a free-standing (001) film of 6 cation layers cut from polar orthorhombic (Pca21) HfO2, polar axis c, with 3 H2O taken up on each face per 26 Å² cell, faces named by its polarization as cut
functional: r2SCAN+rVV10
remark: not checked against measurements; the film left that phase as it relaxed, and what it became depends on the search
⟨dM–O⟩ for μ_3-O at the positive polar surface: 2.07 Å
mean net Bader charge of O coordinated to 3 metal atoms at the positive polar face: -1.29 e

a free-standing (011) film of 8 cation layers cut from polar orthorhombic (Pca21) Hf0.5Zr0.5O2, polar axis c, Hf and Zr in alternate planes, with 2 × (F⁻ added on the positive face and O replaced by F on the negative face) per 37 Å² cell
functional: r2SCAN+rVV10
remark: not checked against measurements; it may have no barrier to the lower form; only metastable
average M–O_3c bond length on the negative polar face: 2.13 Å
average Bader charge of O bonded to 3 cations at the negative polar face: -1.30 e

unsupported w-ZnO(0001) film (P6_3mc, 6 cation layers), 2×2 slab, Cl⁻ on the positive side and H⁺ on the negative side, each at a coverage of 3 per 36 Å²
functional: r2SCAN+rVV10
remark: not checked against measurements
average M–O_3c bond length on the negative polar face: 1.91 Å
average Bader charge of O bonded to 3 cations at the negative polar face: -1.26 e
mean bond distance to the cations for 3-coordinate OH on the negatively polarised face: 2.05 Å
average Bader charge of OH coordinated to 3 cations on the negatively polarized surface: -0.72 e